amorphous Al2O3 on an amorphous Si3N4 substrate, mean line of the regular Si atoms inside the amorphous Si3N4 in a stack by r2SCAN ΔSCF on HSE06 geometries (remark: one small model of the interface) => core-level Si 2p binding energy (from the valence band maximum of amorphous Si3N4, calibrated to one measured line) 100.96 eV
amorphous SiO2 capacitor with TiN(001) electrodes and 1.7 excess O atoms per nm², Si atom (bonded to 3 O at 1.62 to 1.72 Å and 1 Si at 2.36 Å; 1.3 Å from the defect's centre; 3.5 Å into the amorphous SiO2 from the electrode's outer plane) at an O vacancy (3.8 Å into the amorphous SiO2 from the electrode's outer plane) in a stack by LAK ΔSCF on r2SCAN geometries (remark: atoms' shifts narrowly missed their lab check; one small model of the interface; the oxide's binding energies are probably too high) => core-level Si 2p binding energy (from the Fermi level, calibrated to one measured line) 103.17 eV
Al-doped HfO2/SiO2 on Si(001), mean line of the regular Si atoms inside the amorphous SiO2 on the channel's upper face in a stack by HSE06 ΔSCF (remark: one small model of the interface; includes this model's interface dipole) => core-level Si 2p binding energy (from the valence band maximum of Si, calibrated to one measured line) 102.62 eV
nitrided SiO2 on the polar faces of 4H-SiC, mean line of the regular Si atoms inside the amorphous SiO2 in a stack by PBEsol ΔSCF on HSE06 geometries (remark: one small model of the interface; includes this model's interface dipole) => core-level Si 2p binding energy (from the valence band maximum of 4H-SiC, calibrated to one measured line) 102.29 eV
nitrided SiO2 on Si0.75Ge0.25(110) strained to Si, mean line of the regular Si atoms inside the amorphous SiO2 in a stack by r2SCAN ΔSCF on HSE06 geometries (remark: one small model of the interface; includes this model's interface dipole) => core-level Si 2p binding energy (from the valence band maximum of Si0.75Ge0.25, calibrated to one measured line) 103.54 eV
W(110)–amorphous SiO2–W(110) junction with O added at an areal density of 1.8 nm⁻², Si atom (bonded to 4 O at 1.60 to 1.62 Å; 4.6 Å into the amorphous SiO2 from the electrode's outer plane) in a stack by LAK ΔSCF on r2SCAN geometries (remark: atoms' shifts narrowly missed their lab check; one small model of the interface; the stack has a lower, rebuilt form; the oxide's binding energies are probably too high) => core-level Si 2p binding energy (from the Fermi level, calibrated to one measured line) 103.59 eV
HfO2/SiO2 on Si0.75Ge0.25(001) strained to Si, mean line of the regular Si atoms inside the amorphous SiO2 on the channel's upper face in a stack by HSE06 ΔSCF (remark: one small model of the interface; the alloy is an ordered stand-in; includes this model's interface dipole) => core-level Si 2p binding energy (from the valence band maximum of Si0.75Ge0.25, calibrated to one measured line) 103.14 eV
Al2O3/SiO2 on Si(001), mean line of the regular Si atoms inside the amorphous SiO2 on the channel's upper face in a stack by PBEsol ΔSCF on HSE06 geometries (remark: one small model of the interface; includes this model's interface dipole) => core-level Si 2p binding energy (from the valence band maximum of Si, calibrated to one measured line) 103.15 eV
ZrO2/SiO2 on Si(001), mean line of the regular Si atoms inside the Si in a stack by r2SCAN ΔSCF on HSE06 geometries (remark: one small model of the interface) => core-level Si 2p binding energy (from the valence band maximum of Si, calibrated to one measured line) 99.28 eV
Si3N4 layer on the (001) surface of silicon, mean line of the regular Si atoms inside the Si in a stack by HSE06 ΔSCF (remark: one small model of the interface) => core-level Si 2p binding energy (from the valence band maximum of Si, calibrated to one measured line) 99.15 eV
SiO2 on strain-relaxed Si0.5Ge0.5(001), mean line of the regular Si atoms inside the Si0.5Ge0.5 in a stack by HSE06 ΔSCF (remark: one small model of the interface; the alloy is an ordered stand-in) => core-level Si 2p binding energy (from the valence band maximum of Si0.5Ge0.5, calibrated to one measured line) 99.61 eV
a-HfO2 and a-SiO2 between two TiN(001) electrodes (+1.7 O/nm²), added Si atom (bonded to 4 O at 1.62 to 1.68 Å; 3.4 Å into the amorphous HfO2 from the electrode's outer plane) at Si on Hf's site (3.4 Å into the amorphous HfO2 from the electrode's outer plane) in a stack by LAK ΔSCF on r2SCAN geometries (remark: atoms' shifts narrowly missed their lab check; one small model of the interface; includes a wider rearrangement of the stack; the oxide's binding energies are probably too high) => core-level Si 2p binding energy (from the Fermi level, calibrated to one measured line) 103.41 eV